Simulation summary

[PBE+D3(BJ)] trigonal WSSe [No. 164], 2D slab, 4-layer slab: mean electron effective mass = 0.54 electron masses
[PBE] orthorhombic hafnium silicate [No. 65]: mean electron effective mass = 0.51 electron masses
[PBEsol] La4Hf2ZrO12 [R-3]: mean electron effective mass = 2.22 electron masses
[PBE+D3(BJ)] MgZnBr4 [P2/m], sheet, 1 layer (remark: doubtful): mean electron effective mass = 0.51 electron masses
[r2SCAN+D3(BJ)] trigonal ordered GaTe0.5Se0.5 [No. 164], 2D slab, 3-layer slab (remark: doubtful): mean electron effective mass = 0.15 electron masses
[PBEsol] rhombohedral YLuSc2O6 [No. 146]: mean electron effective mass = 1.46 electron masses
[mBJ] monoclinic Sc3Al2InN6 [No. 8]: mean electron effective mass = 0.56 electron masses
[RPBE+D3] rhombohedral BiSbSe2Te [No. 160]: mean electron effective mass = 0.13 electron masses
[PBEsol+U] orthorhombic HfZrTiGeO8 [No. 16]: mean electron effective mass = 2.22 electron masses
[r2SCAN] monoclinic CdMg2ZnS3Se [No. 8]: mean electron effective mass = 0.22 electron masses
[r2SCAN] InGaSSe [R3m]: mean electron effective mass = 0.17 electron masses
[r2SCAN] beta-tin nitride (remark: doubtful: the gap is so narrow that the bands may be inverted): mean electron effective mass = 0.09 electron masses
[PBE] triclinic Mg7CdZn2S6Se4 [No. 1]: mean electron effective mass = 0.20 electron masses
[optB86b-vdW+U] VNbO5 [Pmc21]: mean electron effective mass = 1.24 electron masses
[PBEsol] orthorhombic CdZnSiO4 [No. 74]: mean electron effective mass = 0.28 electron masses
[PBE+D3] trigonal Al6GaBAs8 [No. 156] (remark: doubtful: the gap is so narrow that the bands may be inverted): mean electron effective mass = 0.11 electron masses
[PBEsol] tetragonal MgCd2ZnTe4 [No. 82]: mean electron effective mass = 0.09 electron masses
[WC] rhombohedral AlInO3 [No. 161]: mean electron effective mass = 0.29 electron masses
[GLLB-SC] Sb3Ga3Se6TeS2, 2D slab: mean electron effective mass = 0.35 electron masses
[PBE+D3(BJ)] rhombohedral PbHgTe2 [No. 160] (remark: doubtful: the gap is so narrow that the bands may be inverted): mean electron effective mass = 0.24 electron masses
[r2SCAN] orthorhombic boron nitride [No. 42]: mean electron effective mass = 0.46 electron masses
[PBEsol] rhombohedral Sc2Al5InO12 [No. 146]: mean electron effective mass = 0.51 electron masses
[PBEsol] orthorhombic bismuth selenoiodide [No. 62]: mean electron effective mass = 0.25 electron masses
[PBE] RbKH2In2B2P4O18 [P1]: mean electron effective mass = 0.63 electron masses